At the HSE level, BS (space group C2/m) shows a calculated smallest direct gap of 3.41 eV.

At the vdW-DF3-opt2 level, BHS (space group R3m) shows a density ρ of 1.94 g cm⁻³ and a decomposition energy (negative if stable) of 36 meV per atom.

At the r²SCAN level, ZnAl2SiN4 (space group Pmn21) shows a shear elastic modulus of 130 GPa and an E-modulus of 323 GPa.

At the r²SCAN level, RhH3 (space group P4/nmm) shows a density ρ of 6.02 g cm⁻³, a decomposition energy (negative if stable) of 73 meV per atom, an E_coh of 3.07 eV per atom and a DOS(EF) of 0.169 per eV per atom.

At the r2SCAN+rVV10 level, Cu3VSeS3 (space group Cmc2_1) shows a density ρ of 4.43 g cm⁻³, a decomposition energy (negative if stable) of -1 meV per atom and an E_coh of 4.32 eV per atom.

At the Boltzmann equation in r2SCAN level, CdGe4Si4S (space group R3m) (temperature: 300) shows an isotropic average of the lattice thermal conductivity at 300 K at the r2SCAN level of 17.7 W/mK, a 300 K lattice thermal conductivity (LTC) in the lowest-κ direction from r2SCAN Boltzmann transport calculations of 6.88 W/mK, a κph anisotropy ratio (max/min, 300 K, r2SCAN-BTE) of 3.36, an average phonon linewidth-to-frequency ratio at 300 K from the Boltzmann transport equation with r2SCAN of 0.62 % and a wave-like tunneling fraction of the lattice thermal conductivity at 300 K from the Boltzmann transport equation with r2SCAN of 0.49 %.

According to r2SCAN's bands fitted to HSE06's (with spin-orbit coupling), InSbSe3 (space group C2/m) (temperature: 600, bands: hse06, carriers: electrons, doping: 19) has an input bandgap (HSE06+SOC) of 1.19 eV.

According to r²SCAN, Pd2AgZn (space group P4/mmm) (spin-orbit: if heavy) has a lowest principal value of ρe-ph at 300 K from r2SCAN with any correction for spin-orbit interaction of 2.74 uOhm cm, a ratio of worst-direction to best-direction resistivity in r2SCAN, after any SOC correction of 1.07, a phonon-limited resistivity at 77 K from the Ziman formula (r2SCAN, including any spin-orbit correction) of 0.50 uOhm cm, a phonon-limited TCR at 300 K (r2SCAN, including any SOC correction) of 0.353 % per K, an electron momentum relaxation time at 300 K (Drude model) of 40.4 fs and a r2SCAN plasma frequency of 6.58 eV.